Computed values

## Ba2In2Rh [#12]
DFT-r2SCAN results
electrons per atom (filled shells, In 5p): 2.4
band centre from the Fermi level (filled shells, In 5p): -1.70 eV

## Na4V2(PO4)3 [Cc]
r2SCAN+U results
magnetisation: 0.24 T
spin polarisation at Fermi level: 100 %

## CuRh3V2 [#65]
DFT-r2SCAN results
formation energy: -0.33 eV per atom

## BTe5Y6 [#12]
r2SCAN+rVV10 results
electrons per atom (filled shells, Y 4d): 2.1
band centre from the Fermi level (filled shells, Y 4d): -3.07 eV
electrons per atom (filled shells, B 2p): 2.7
band centre from the Fermi level (filled shells, B 2p): -1.65 eV
electrons per atom (filled shells, Te 5s): 1.6
band centre from the Fermi level (filled shells, Te 5s): -12.52 eV

## AlMnO3 [#2]
r2SCAN+U results
elastic constant (C11): 392 GPa
elastic constant (C12): 151 GPa
elastic constant (C13): 139 GPa
elastic constant (C22): 345 GPa
elastic constant (C23): 121 GPa
elastic constant (C33): 383 GPa

## As2MgPd2Y [#194]
DFT-r2SCAN results
interband ε2 (3 eV): 12
interband ε2 (5 eV): 7.6

## In12Mg3Zn [#123]
DFT-r2SCAN results
reflectance (450 nm): 91 %
reflectance (550 nm): 92 %
reflectance (633 nm): 92 %
reflectance (650 nm): 91 %

## PTaZr [#62]
DFT-r2SCAN results
remark: metallic, and in good metals electrons carry most of the heat
bulk over shear modulus: 1.73
longitudinal sound speed: 5.83 km/s
transverse sound speed: 3.33 km/s
mean sound speed: 3.70 km/s
Debye temperature: 429 K
minimum lattice thermal conductivity: 1.1 W/(m K)